First-principles data

Compound  Symmetry  Case  Theory  Work function [eV]
In$_2$NiY  Cmcm  (112) facet, no spin  DFT (r2SCAN)  4.00
MgNb2Ru3  P-3m1  (11-20) surface  DFT (r2SCAN)  4.49
GeSc$_2$Se  I4$_1$/amd  (100) facet  r2SCAN+rVV10  4.11
AlIr$_2$O$_6$  P321  (10$\bar{1}$0) facet  DFT (r2SCAN)  6.22
C$_2$CrSc  P6$_3$/mmc  (0001) facet  DFT (r2SCAN)  3.37
LiN$_5$Ti$_4$  C2/m  (101) facet  DFT (r2SCAN)  3.06
SrPdCd4  Pmma  (001) surface  DFT (r2SCAN)  2.92
Pd$_5$Sc$_6$Tc  Cmmm  (010) facet  DFT-PBEsol  3.84